DFT results

Crystal; Space group; Theory; Mean atoms-in-molecules (AIM) basin volume for Ba [Å^3]; Mean atoms-in-molecules (AIM) basin volume for Y [Å^3]; Mean atoms-in-molecules (AIM) basin volume for Mo [Å^3]; Mean atoms-in-molecules (AIM) basin volume for O [Å^3]
MoY2Ba3O9; No. 71; r²SCAN; 23.7; 11.8; 8.4; 14.4